Calculated properties

cesium silver fluoride (CsAgF3) (space group I4/mcm) by DFT (PBEsol) -> DOS near EF (about ±0.4 eV) 0.244 states/eV per atom
V3Co (space group Pm-3n), Ga substituting for Co, 12.5% Ga by DFT (LDA) -> DOS near EF (about ±0.4 eV) 1.043 states/eV per atom
Si2CGe (space group P3m1) by GFN1-xTB (tight binding) -> DOS near EF (about ±0.4 eV) 0.079 states/eV per atom
Mg6CdIn intermetallic (space group P4/mmm) by DFT (r2SCAN) -> DOS near EF (about ±0.4 eV) 0.375 states/eV per atom
pyrite-type PdSe2, Ag dopant on a Pd site, 1 in every 8 substituted by DFT (PBE) -> DOS near EF (about ±0.4 eV) 0.546 states/eV per atom
ordered Mg0.5Cd0.5Te (space group P4/mmm), In dopant on a Cd site, 1 in every 8 substituted by DFT (PBE) -> DOS near EF (about ±0.4 eV) 0.167 states/eV per atom
tetragonal WB by DFT (r2SCAN) -> DOS near EF (about ±0.4 eV) 0.302 states/eV per atom
WTaS3Se (space group P3m1), neutral Cu interstitial, simulation box of 36 atoms by r2SCAN+D3(BJ)-ATM+SOC -> DOS near EF (about ±0.4 eV) 0.411 states/eV per atom
molybdenum chromium aluminum carbide (MoCrAlC) (space group P63mc) by DFT (r2SCAN) -> DOS near EF (about ±0.4 eV) 0.676 states/eV per atom
Hf2Zr2NbN5 (space group R3m), Ti substituting for Zr (site 2 of 2), 25% Ti by r2SCAN+SOC -> DOS near EF (about ±0.4 eV) 0.341 states/eV per atom
ZrTi3Si4 (space group Pm), Al substituting for Si (site 1 of 4), 12.5% Al by DFT (PBEsol) -> DOS near EF (about ±0.4 eV) 0.432 states/eV per atom
NbMoS3Se (space group P3m1) by PBE+D3(BJ) (remark: doubtful) -> DOS near EF (about ±0.4 eV) 0.388 states/eV per atom
Rh2Ni3Al10 (space group P4/mmm) by PW91 -> DOS near EF (about ±0.4 eV) 0.428 states/eV per atom
ordered Ta0.5Nb0.5Si2 (space group P2), Al dopant on a Si site (site 1 of 8), doped with 8.33% aluminum by DFT (r2SCAN) -> DOS near EF (about ±0.4 eV) 0.274 states/eV per atom
NbWSe2Te2 (space group P3m1) by DFT (LDA) (remark: doubtful: the average over energy may be far from the value at the Fermi level itself, and can even change the other way) -> DOS near EF (about ±0.4 eV) 0.458 states/eV per atom
barium zirconium ruthenium oxide (Ba3ZrRu2O9) (space group P63/mmc) by PW91 -> DOS near EF (about ±0.4 eV) 0.450 states/eV per atom
ZrTiSi4 (space group Amm2) by optB88-vdW -> DOS near EF (about ±0.4 eV) 0.268 states/eV per atom
rock-salt HfC (space group Fm-3m) by DFT (PBE) -> DOS near EF (about ±0.4 eV) 0.142 states/eV per atom
Mo2PAs3 (space group Cm) by DFT (PBE) -> DOS near EF (about ±0.4 eV) 0.346 states/eV per atom
ZrTa3C4 (space group Pm-3m) by DFT (PBE) -> DOS near EF (about ±0.4 eV) 0.298 states/eV per atom
Zr2CS MAX phase, B dopant on a C site, 1 in every 8 substituted by DFT (PBEsol) -> DOS near EF (about ±0.4 eV) 0.212 states/eV per atom
Zr2AlC MAX phase (space group P63/mmc), B substituting for C, 12.5% B by DFT (r2SCAN) (remark: doubtful: the average over energy may be far from the value at the Fermi level itself, and can even change the other way) -> DOS near EF (about ±0.4 eV) 0.376 states/eV per atom
SrHg intermetallic (space group R-3m) by DFT (PBE) -> DOS near EF (about ±0.4 eV) 0.653 states/eV per atom
Ti3S5Se (space group P3m1) by PBE+D3(BJ) -> DOS near EF (about ±0.4 eV) 0.237 states/eV per atom
Au5Cd8 (space group I-43m), Ga substituting for Au (13-fold site), 1 in 10 by DFT (r2SCAN) (remark: doubtful) -> DOS near EF (about ±0.4 eV) 0.173 states/eV per atom
CaGa2Sb2 (space group R-3m) by revPBE -> DOS near EF (about ±0.4 eV) 0.081 states/eV per atom
titanium tin selenide (TiSnSe) (space group P3m1) by DFT (PBEsol) -> DOS near EF (about ±0.4 eV) 0.622 states/eV per atom
ordered PtGe0.375Si0.625 (space group Cm), As dopant on a Si site (next to 6 Pt and 2 Si), doped with 6.67% arsenic by DFT (r2SCAN) -> DOS near EF (about ±0.4 eV) 0.253 states/eV per atom
cobalt nickel silicide (CoNi3Si4) (space group Pm), neutral vacancy on the Ni sublattice (site 2 of 3), simulation box of 32 atoms by DFT (r2SCAN) -> DOS near EF (about ±0.4 eV) 0.270 states/eV per atom
orthorhombic OsB2 (space group Pmmn), C substituting for B, 25% C by DFT (PBE) -> DOS near EF (about ±0.4 eV) 0.195 states/eV per atom
InAlSTe2, I dopant on a Te site (6-fold site) in a sheet, doped with 7.14% iodine by DFT (PBEsol) -> DOS near EF (about ±0.4 eV) 0.265 states/eV per atom
face-centered cubic Au by DFT (PBE) -> DOS near EF (about ±0.4 eV) 0.305 states/eV per atom, Drude plasma energy ħω_p averaged over directions 8.896 eV, direction-averaged ρλ 8.459 10⁻¹⁶ Ω m²; vs expt.: plasma energy 8.7 eV